Simulation summary

formula, symmetry, theory, bulk modulus [GPa]
La2SiBr2, No. 12, MACE-MPA-0+D3(BJ) (machine-learned potential), 23
PbAt2, No. 186, rVV10, 17